Ba2CuFe2F14 [P-1]
functional: r²SCAN+U
Ba 5p orbital occupancy per atom: 6.0
band center ε_5p − E_VBM of occupied Ba states: -9.54 eV
Cu 3d orbital occupancy per atom: 8.8
band center ε_3d − E_VBM of occupied Cu states: -4.44 eV
Fe 3d orbital occupancy per atom: 5.5
band center ε_3d − E_VBM of occupied Fe states: -5.66 eV

Na3Co(AsO4)(CO3) [P21]
functional: r²SCAN+U
As 4p orbital occupancy per atom: 1.2
band center ε_4p − E_VBM of occupied As states: -5.19 eV
O 2p orbital occupancy per atom: 5.0
band center ε_2p − E_VBM of occupied O states: -3.15 eV

La6C2NF3 [C2/m]
functional: r²SCAN
La 5d orbital occupancy per atom: 1.8
occupied La 5d band center relative to the Fermi level: -2.31 eV
La 4f orbital occupancy per atom: 0.2
occupied La 4f band center relative to the Fermi level: -2.37 eV
C 2p orbital occupancy per atom: 3.0
occupied C 2p band center relative to the Fermi level: -1.88 eV

Ag3Zn2Ga2 [C2/m]
functional: r²SCAN
Ga 4p orbital occupancy per atom: 2.6
occupied Ga 4p band center relative to the Fermi level: -3.95 eV

Mg2CrN3 [Cmc21]
functional: r²SCAN
Cr 3d orbital occupancy per atom: 4.2
band center ε_3d − E_VBM of occupied Cr states: -3.95 eV
N 2p orbital occupancy per atom: 4.5
band center ε_2p − E_VBM of occupied N states: -3.53 eV

Y2Zn2Sn [P4/mbm]
functional: r²SCAN
Y 4d orbital occupancy per atom: 2.3
occupied Y 4d band center relative to the Fermi level: -1.76 eV
Zn 3d orbital occupancy per atom: 9.9
occupied Zn 3d band center relative to the Fermi level: -7.44 eV
Sn 5s orbital occupancy per atom: 1.5
occupied Sn 5s band center relative to the Fermi level: -7.80 eV

half-Heusler NbFeSb
functional: r²SCAN
Nb 4d orbital occupancy per atom: 4.3
band center ε_4d − E_VBM of occupied Nb states: -2.20 eV
Fe 3d orbital occupancy per atom: 7.1
band center ε_3d − E_VBM of occupied Fe states: -1.32 eV
Sb 5s orbital occupancy per atom: 1.4
band center ε_5s − E_VBM of occupied Sb states: -10.24 eV

RbNi2F6 [Fd-3m]
functional: r²SCAN+U
Rb 4p orbital occupancy per atom: 6.0
occupied Rb 4p band center relative to the Fermi level: -8.62 eV
Ni 3d orbital occupancy per atom: 8.0
occupied Ni 3d band center relative to the Fermi level: -2.66 eV
F 2p orbital occupancy per atom: 5.7
occupied F 2p band center relative to the Fermi level: -3.39 eV